Calculated properties

formula; case; functional; remark; participation of the named motion in the band [%]
α-cristobalite SiO₂(101) surface with 4.9 single silanol groups per nm²; "band of the bend of OH bonded to Hf and Zn (mixed with the torsion of OH bonded to Hf; one mode per cell) at the reacting site after the step Hf-O-H* + ZnEt2 → Hf-O-ZnEt* + C2H6 (earlier: HfCl4 binds at O-H and loses Cl as HCl, then H2O replaces the grafted group's Cl with OH, releasing HCl (three times)), supercell cross-section 1.6 nm²"; r2SCAN+rVV10; "the product may have lower forms; less sure, as it couples to atoms that were held"; 62